Computed values

Q: What does HSE give for an O atom (bonded to 2 Si at 1.60 to 1.66 Å with an angle of 136°; 3.3 Å from the defect's centre; 0.6 Å into the Si from the interface) at a Si dangling bond (backed by three Si, a model of the Pb1 centre) with P in place of the Si (charge 0; 0.6 Å into the Si from the interface) in a stack of SiO2 on Si(001) (remark: one small model of the interface)?
A: The IAO atomic charge of oxygen in the electronic ground state is -0.90 e.

Q: What does HSE give for an O atom (bonded to 2 Si at 1.57 to 1.78 Å with an angle of 152°; 2.3 Å from the defect's centre; 5.6 Å into the amorphous SiO2 from the interface) at interstitial H (charge -1; 4.5 Å into the amorphous SiO2 from the interface) in a stack of bilayer of a-Al₂O₃ on top of a-SiO₂ (remark: one small model of the interface)?
A: The IAO atomic charge of oxygen in the electronic ground state is -0.96 e.

Q: What does HSE give for an O atom (bonded to 2 Si at 1.61 to 1.62 Å with an angle of 152°; 3.0 Å from the defect's centre; 2.4 Å into the amorphous SiO2 from the Si0.75Ge0.25/SiO2 interface at the channel's upper face) at a Si dangling bond (backed by one Ge, one O and one Si) with added S (charge -1; 0.2 Å into the Si0.75Ge0.25 from the Si0.75Ge0.25/SiO2 interface at the channel's upper face) in a stack of HfO₂/SiO₂ on (001) Si₀.₇₅Ge₀.₂₅ coherently strained to silicon (remark: one small model of the interface; the alloy is an ordered stand-in)?
A: The IAO atomic charge of oxygen in the electronic ground state is -0.92 e.

Q: What does HSE give for an O atom (bonded to 3 Al at 1.74 to 1.92 Å; 2.2 Å from the defect's centre; 5.0 Å into the amorphous Al2O3 from the interface at the Si face (0001) of 4H-SiC) at an O vacancy (charge +2; 5.3 Å into the amorphous Al2O3 from the interface at the C face (000-1) of 4H-SiC) in a stack of Al₂O₃ on (0001)-oriented SiC (4H polytype) (remark: one small model of the interface; includes a wider rearrangement of the stack)?
A: The IAO atomic charge of oxygen in the electronic ground state is -0.89 e.

Q: What does HSE give for an O atom (bonded to 1 H at 0.96 Å, 1 Si at 1.67 Å and 1 Hf at 2.43 Å; bonded to the added H; 1.0 Å into the amorphous SiO2 from the interface) at interstitial H (charge +1; 1.3 Å into the amorphous SiO2 from the interface) in a stack of m-HfO₂(001)/a-SiO₂ heterostructure (remark: one small model of the interface)?
A: The IAO atomic charge of oxygen in the electronic ground state is -0.81 e.

Task: estimate the HSE result for an O atom (bonded to 1 H at 0.99 Å, 1 Zn at 2.13 Å, 1 Hf at 2.20 Å and 1 In at 2.37 Å; bonded to the added H; 0.6 Å into the amorphous In3GaZn2O8 from the interface) at an O vacancy with added H (charge +3; 1.1 Å into the amorphous In3GaZn2O8 from the interface) in a stack of bilayer of a-HfO₂ on top of a-In₃GaZn₂O₈ (remark: one small model of the interface; includes a wider rearrangement of the stack; atoms move off their sites; the passivant doesn't stay bonded at the defect).
Answer: IAO atomic charge of oxygen in the electronic ground state -0.87 e

Q: What does HSE give for an O atom (bonded to 2 Si at 1.56 to 1.71 Å with an angle of 134°; 1.8 Å from the defect's centre; 5.9 Å into the amorphous SiO2 from the other interface) at an O vacancy (charge +2; 5.8 Å into the amorphous SiO2 from the interface) in a stack of orthorhombic Hf0.5Zr0.5O2(100) on amorphous SiO2 (remark: one small model of the interface; the alloy is an ordered stand-in)?
A: The IAO atomic charge of oxygen in the electronic ground state is -0.87 e.

Task: estimate the HSE result for an O atom (bonded to 1 Si at 1.66 Å, 1 Ga at 1.89 Å and 1 Zn at 1.99 Å; bonded to the added Si; 4.6 Å into the amorphous InGaZnO4 from the interface) at Si on Ga's site with added H (charge +2; 2.6 Å into the amorphous InGaZnO4 from the interface) in a stack of bilayer of a-HfO₂ on top of a-InGaZnO₄ (remark: one small model of the interface; includes a wider rearrangement of the stack).
Answer: IAO atomic charge of oxygen in the electronic ground state -0.95 e

Q: What does HSE give for an O atom (bonded to 2 Al at 1.71 to 1.74 Å with an angle of 123°; 0.3 Å into the amorphous Al2O3 from the interface) in a stack of Al₂O₃-covered, gallium-terminated GaSb(001) (remark: one small model of the interface)?
A: The IAO atomic charge of oxygen in the electronic ground state is -0.97 e.

Task: estimate the HSE result for an O atom (bonded to 1 Si at 1.66 Å and 1 Al at 1.70 Å with an angle of 148°; 3.3 Å from the defect's centre; 1.2 Å into the amorphous Al2SiO5 from the interface at the N face (000-1) of GaN) at an N dangling bond (backed by three Ga) with O in place of the N (charge 0; 1.2 Å into the GaN from the interface at the N face (000-1) of GaN) in a stack of Al₂SiO₅ layer on the (0001) surface of GaN (remark: one small model of the interface).
Answer: IAO atomic charge of oxygen in the electronic ground state -0.91 e

Task: estimate the HSE result for an O atom (bonded to 2 Ge at 1.73 to 1.80 Å with an angle of 140°; 3.7 Å from the defect's centre; 1.8 Å into the amorphous GeO2 from the interface) at a Ge dangling bond (backed by three Ge) (charge -1; 0.6 Å into the Ge from the interface) in a stack of GeO₂ film on the Ge(001) substrate (remark: one small model of the interface).
Answer: IAO atomic charge of oxygen in the electronic ground state -0.82 e

Q: What does HSE give for an O atom (bonded to 1 Si at 1.59 Å and 1 Ga at 1.79 Å with an angle of 121°; 3.0 Å from the defect's centre; 1.3 Å into the amorphous SiO2 from the interface at the N face (000-1) of GaN) at an N dangling bond (backed by three Ga) with O in place of the N (charge 0; 1.0 Å into the GaN from the interface at the N face (000-1) of GaN) in a stack of SiO2 on the polar faces of GaN (remark: one small model of the interface)?
A: The IAO atomic charge of oxygen in the electronic ground state is -0.86 e.

Q: What does HSE give for an O atom (bonded to 1 Ga at 1.82 Å and 2 Zn at 2.00 to 2.05 Å; 2.6 Å from the defect's centre; 6.8 Å into the amorphous InGaZnO4 from the interface) at W on Ga's site with added H (charge +3; spin moment 1 μB; 6.8 Å into the amorphous InGaZnO4 from the interface) in a stack of bilayer of a-SiO₂ on top of a-InGaZnO₄ (remark: one small model of the interface; includes a wider rearrangement of the stack; an unsure alignment)?
A: The IAO atomic charge of oxygen in the electronic ground state is -1.06 e.

Task: estimate the HSE result for an O atom (bonded to 3 Si at 1.76 to 1.87 Å; 2.6 Å from the defect's centre; 1.6 Å into the Si0.5Ge0.5 from the interface) at interstitial H (charge +1; 0.4 Å into the amorphous SiO2 from the interface) in a stack of SiO2 on Si0.5Ge0.5(001) strained to Si (remark: one small model of the interface; the alloy is an ordered stand-in; includes a wider rearrangement of the stack).
Answer: IAO atomic charge of oxygen in the electronic ground state -0.79 e

Task: estimate the HSE result for an O atom (bonded to 4 Al at 1.84 to 2.15 Å; 2.8 Å from the defect's centre; 3.2 Å into the amorphous Al2O3 from the interface) at In on Al's site (charge 0; 1.4 Å into the amorphous Al2O3 from the interface) in a stack of bilayer of a-Al₂O₃ on top of a-InGaZnO₄ (remark: one small model of the interface; includes a wider rearrangement of the stack; atoms move off their sites).
Answer: IAO atomic charge of oxygen in the electronic ground state -0.89 e

Q: What does HSE give for an O atom (bonded to 2 Si at 1.62 to 1.63 Å with an angle of 147°; 2.3 Å from the defect's centre; 4.5 Å into the amorphous SiO2 from the interface) at an O vacancy (charge 0; 5.6 Å into the amorphous SiO2 from the interface) in a stack of SiO₂-capped Si₀.₇₅Ge₀.₂₅(001) pseudomorphically strained to silicon (remark: one small model of the interface; the alloy is an ordered stand-in)?
A: The IAO atomic charge of oxygen in the electronic ground state is -0.93 e.